[HSE06-D3//r²SCAN+rVV10] SiH₄ on non-crystalline HfO₂ with 6.7 F per nm², molecular adsorption, coverage 0.84 nm⁻² (remark: not checked against measurements; one small patch, and a learned potential made the glass; the surface is metastable, as it has a lower form): energy of adsorption, negative when adsorption is favorable = -0.57 eV
[HSE06 at r²SCAN's lattice] monoclinic Ga1 In1 O4 Zn1 [#10], F interstitial, Ga and Zn ordered in rows, charge -1, Cs symmetry, local vibrational mode: the 2nd highest of 3, mostly of atoms other than the defect's F (remark: its lab check passed, but had no case like this): harmonic wavenumber ν̃ = 741 cm-1
[scalar-relativistic LDA] an isolated pair of neutral Ca and Ni atoms, lowest electronic state found, head-on collision, by centre-of-mass energy (remark: not checked against measurements): closest-approach distance at 1000 eV = 0.506 Å, closest-approach distance at 3000 eV = 0.339 Å
[ωB97X-D3(BJ)] gaseous MoSF⁻, quintet, anion of: fluorosulfidomolybdenum (remark: a ground state's spin is unsure): R_Mo–S = 2.190 Å, R_Mo–F = 1.969 Å, ∠F–Mo–S = 134 degrees